Simulation summary

- W<sub>2</sub>MoSiGe<sub>5</sub> (space group C2): HSEsol (remark: doubtful: it includes the strain energy of another functional's geometry) ΔE<sub>mix</sub> vs. C222 W<sub>2</sub>MoSi<sub>6</sub> and C222 W<sub>2</sub>MoGe<sub>6</sub> 15.29 meV per atom
- TiSi(100) (space group Cmmm), 7.3 Å thick: DFT-PBE surface energy γ 1.58 J/m2
- AlTaO<sub>4</sub> (space group Pbcn), Cl<sub>O</sub> center (next to 1 Al and 2 Ta), with 3.12% chlorine: DFT (r2SCAN) lattice parameter along the a axis 4.518 Å, unit-cell edge length b 11.31 Å, cell length c 4.808 Å, average of the 3 shortest interatomic distances from the doping site 2.342 Å, atomic volume change ΔΩ/Ω<sub>0</sub> 2.091 %
- Hf<sub>3</sub>TaW<sub>2</sub>N<sub>6</sub> (space group P-6): DFT-PBE average volume per atom 11.7 A^3/atom
- HgZn3Te3Se (space group Cm): DFT-PBEsol average volume per atom 28.1 A^3/atom
- Sn2Si3CGe4 (space group Cm): PET-OMat-S (machine-learned potential) average volume per atom 21.7 A^3/atom
- TiSiO<sub>4</sub>(100) (space group Pmn2<sub>1</sub>), 8.5 Å thick: HSEsol E<sub>vac</sub> − E<sub>CBM</sub> 3.71 eV
- ScGaAl2N4 (space group Pm), neutral H interstitial, under +3% of biaxial strain in the (010) plane ({11-20} on the underlying hexagonal axes), 32-atom cell: DFT-PBE total spin moment per cell 0.926 Bohr magnetons, largest atomic spin magnetic moment 0.282 Bohr magnetons
- HfSiO4 (space group F-43m), neutral Hf vacancy, 24-atom cell: DFT-PBEsol total spin moment per cell 4 Bohr magnetons, largest atomic spin magnetic moment 0.607 Bohr magnetons
- ordered Mg<sub>0.5</sub>Zn<sub>0.5</sub>O (space group I4<sub>1</sub>/amd): DFT-PBE calculated band gap E<sub>g</sub> 1.97 eV [measured: Mg0.5Zn0.5O (alloy): band gap 4.5 eV (film)]
- Al4TeSeS2, sheet: DFT (LDA) (remark: doubtful) valence band maximum below the vacuum level 5.38 eV
- In<sub>4</sub>AlAs<sub>2</sub>Sb<sub>3</sub>(11-20) (space group R3m), 9.0 Å thick: DFT-PBE E<sub>vac</sub> − E<sub>CBM</sub> 3.97 eV